DFT results

crystal & space group & case & functional & remark & result \\
\hline
complex of one oxygen vacancy and 2 hydrogen atoms near the a-Al$_{2}$O$_{3}$/a-InGaZn$_{4}$O$_{7}$ interface & - & 0.2 Å into the amorphous InGaZn4O7 from interface 2 & HSE06 & one site in one model & total spin magnetisation in charge state +2 0.00 μB \\
In_5 supported on the 0.25 ML (2×2) phase of hcp-bound O on Ru(0001) & - & unreacted with the surface & r²SCAN+rVV10 & this method missed its lab check; the slab's magnetism may be an artefact & energy of the heaped or upright form less the flat-lying form 0.75 eV \\
gaseous CrCl3 & - & - & PBE0-D3(BJ) & - & Cr-Cl internuclear separation (center-ligand) 2.120 Å; IAO partial charge of the central Cr atom 1.19 e; net Bader charge on the Cr center 1.55 e \\
HfO$_{2}$ glass & - & reaction Hf-O + H2 → Hf-H + H-O of one molecule with one Hf-O bond, at one 1.92 Å bond picked for a low transition state, with the attacked Hf bonded to 7 O, and the leaving O to 2 Hf at an angle of 113° to the bond & r²SCAN+rVV10 & barely checked against measurements; a learned potential made the glass; other bonds change too; probably about 0.2 eV too low, to judge by coupled cluster on molecules; the search is unsure in glasses with a metal; the attacked bond doesn't fully break; a higher saddle may lie on the way & TS energy (relative to the isolated molecule and bare glass) 0.60 eV; energy barrier relative to the most stable pre-reaction complex at the bond 0.65 eV \\
bare Pnma-NiSi(010) (shortest cell edge along b) & - & Ga atom (bonded to 3 C, and to 2 Ni of the surface) of intact adsorbed GaMe3, coverage 0.89 per nm² & PBEsol ΔSCF on r²SCAN+rVV10 geometries & its lab check passed, but had no case like this; the thin slab distorts; the surface is metastable, as it has a lower form; its calibration, in a metal, may not carry over; at best metastable, as a reacted form is lower & Ga 2p3/2 BE (vs. E$_{F}$, one-point calibration to experiment) 1116.13 eV \\
a free-standing (101) film of 4 cation layers cut from polar orthorhombic (Pca21) ZrO2 & - & polar axis c, with 1 × (OH⁻ added on the positive face and H⁺ added on the negative face) per 37 Å² cell & r²SCAN+rVV10 & not checked against measurements; sensitive to the arrangement of H & vacuum level step across the film (positive-polarization side minus negative-polarization side) -0.20 eV; change in ionization potential relative to the bare film (from the bulk VBM, averaged over both surfaces) 0.12 eV \\
Cu & Fm-3m & Ta-Cl pair (Ta on Cu's site and Cl on Cu's site), 108-site supercell & r²SCAN & - & pair separation r(Ta–Cl) for the most stable structure identified 4.96 Å \\
NiO(CH$_{2}$CHCH$_{2}$)* on Ni(111) & - & - & rev-vdW-DF2 & - & nearest-neighbor distance from adsorbate Ni to surface Ni 2.36 Å; minimum adsorbate–surface C–Ni distance 2.09 Å; minimum adsorbate–surface H–Ni distance 1.81 Å; minimum adsorbate–surface O–Ni distance 1.89 Å; C–H bond length in the adsorbate 1.14 Å; maximum Ni–C bond distance in the adsorbate 2.08 Å \\